{"compound": "La2Cu3Ga intermetallic", "space_group": "Fmmm", "method": "r2SCAN", "width of the hyperbolic frequency range [eV]": 0.00, "absorptive part ε_2 of the interband dielectric function averaged from 800 to 2500 nm": 48}
{"compound": "Sc2MoAg intermetallic", "space_group": "P4/mmm", "method": "r2SCAN", "width of the hyperbolic frequency range [eV]": 0.00, "absorptive part ε_2 of the interband dielectric function averaged from 800 to 2500 nm": 38}